formula; case; theory; remark; result
the reaction CH3CH2OH* → CH3CH2O* + H* on Ir(111) precovered with 1.9 (Cp) per nm²; 1.61 nm² cell; RPBE//rev-vdW-DF2; "not checked against measurements; the layer has a lower arrangement that the search missed"; reaction energy relative to isolated adsorbed species, without coadsorbate interactions 0.18 eV
reaction AlI* + H* → Al* + HI* on Al-terminated D023-ZrAl3(110); -; RPBE//rev-vdW-DF2; this method puts whole depositions too far uphill; reaction energy relative to isolated adsorbed species, without coadsorbate interactions 1.45 eV
Ge(110) with a full layer of H, one on each top Ge atom; "etch step (*Ge)(*GeH)GeCl2 + Cl(g) → (*GeH)GeCl3 + *Ge• (Cl• breaking the Ge-Ge back bond; once the site has reacted with 1 HCl), cell area 1.36 nm²"; rev-vdW-DF2//r2SCAN+rVV10; "not checked against measurements; without the halogen atom's spin-orbit coupling"; reaction energy relative to the separated reactants -2.72 eV
Cl atom transfer from adsorbed AlCl3 to the Al-terminated NiAl(100) surface, leaving AlCl2*; -; rev-vdW-DF2; this method puts whole depositions too far uphill; reaction energy relative to isolated adsorbed species, without coadsorbate interactions -0.01 eV